Computed values

Calculations on Ta replacing Ti (site 2 of 2) in Ti8GaC4 (C2/m) (1 in 16) with hybrid DFT (HSE06) (remark: doubtful: it includes the strain energy of another functional's geometry) yield a substitutional energy of 0.16 eV. With BEEF-vdW, we obtain for Nb replacing Hf in HfRhCuZn (F-43m) (1 in 8) (remark: doubtful: it includes the strain energy of another functional's geometry) a substitutional energy of 1.01 eV. Calculations on Br substituting for S (site 1 of 2) in Sc4SeS3 (Cmmm) (1 in 12) with SOGGA (remark: doubtful: it includes the strain energy of another functional's geometry) yield a substitutional energy of 2.64 eV. Calculations on Pd replacing Cd in Cu2CdGeTe4 (I-42m) (1 in 4) with hybrid DFT (HSE06) (remark: doubtful: it includes the strain energy of another functional's geometry) yield a substitutional energy of 1.17 eV. With DFT (PBEsol), we obtain for Mo replacing vanadium (site 1 of 9) in V9Te8 (P1) (1 in 18) a substitutional energy of 0.43 eV. Calculations on Al replacing Ga in In2GaAs2Sb (P-3m1) (1 in 4) with MS-B86bl (remark: doubtful: it includes the strain energy of another functional's geometry) yield a substitutional energy of -0.41 eV. With PET-OMat-S (machine-learned potential), we obtain for P substituting for Se (next to 1 Cd and 3 Mg) in MgCdZnSe3 (P3m1) (1 in 12) a substitutional energy of 2.25 eV. With hybrid DFT (HSE06), we obtain for Bi replacing Ge (site 1 of 5) in Sn3Si3CGe5 (Cm) (1 in 15) a substitutional energy of 1.53 eV. Calculations on Zn replacing Cu in Rh2CuSi (Fm-3m) (1 in 8) with DFT (r2SCAN) yield a substitutional energy of -0.73 eV. Calculations on Sb replacing Zn (site 4 of 4) in HgZn2Te3 (Pm) (1 in 8) with DFT-LDA (remark: doubtful: it includes the strain energy of another functional's geometry) yield a substitutional energy of 2.36 eV. With DFT (PBEsol), we obtain for Os replacing Ru in SrRuGe3 (I4mm) (1 in 5) a substitutional energy of 0.58 eV. Calculations on Cl substituting for Se (site 4 of 4) in Mg3Pb4S3Se4 (Cm) (1 in 12) with DFT (r2SCAN) yield a substitutional energy of -0.33 eV. Calculations on Pb replacing Bi in Pd6ZnBi (P4/mmm) (1 in 4) with DFT (r2SCAN) yield a substitutional energy of -0.02 eV. With N12, we obtain for Sr substituting for Y in YP5 (P21/m) (1 in 6) a substitutional energy of 1.31 eV. With r²SCAN+SOC, we obtain for La replacing Y in YZnNiGe2 (I-4m2) (1 in 5) (remark: doubtful: it includes the strain energy of another functional's geometry) a substitutional energy of -0.10 eV. With DFT-LDA, we obtain for Ru substituting for Ge (6-fold site) in Ge3N4 (I41/amd) (1 in 12) (remark: doubtful: it includes the strain energy of another functional's geometry) a substitutional energy of 1.86 eV. Calculations on Cd replacing Sc in Sc2InAlN4 (Cmmm) (1 in 8) with DFT (r2SCAN) yield a substitutional energy of 6.73 eV. Calculations on a substitutional Mo impurity in hcp Ag (1 in 36) with MACE-MPA-0 (machine-learned potential) yield a substitutional energy of 2.64 eV. With SevenNet-l3i5+D3(BJ) (machine-learned potential), we obtain for Pt replacing Ir in Ir2S3 (Pbcn) (1 in 16) a substitutional energy of 0.33 eV. Calculations on Sc substituting for La in BaLaAl2O6 (Fm-3m) (1 in 4) with TM (remark: doubtful: it includes the strain energy of another functional's geometry) yield a substitutional energy of 2.31 eV. With AM05, we obtain for K replacing Sr in orthorhombic perovskite SrHfO3 (Pnma) (1 in 8) (remark: doubtful: it includes the strain energy of another functional's geometry) a substitutional energy of 4.65 eV. Calculations on Pb replacing Ge in CaMnGe2O7 (C2) (1 in 6) with DFT-LDA (remark: doubtful: it includes the strain energy of another functional's geometry) yield a substitutional energy of 3.40 eV. With r²SCAN+SOC, we obtain for Au replacing Pt in Pt2Cu3 (P42/m) (1 in 12) a substitutional energy of 0.15 eV. Calculations on Sb replacing Se (next to 4 Cu) in ordered Cu2Te0.5Se2.5 (Pmmn) (1 in 20) with r²SCAN+rVV10 yield a substitutional energy of 0.96 eV.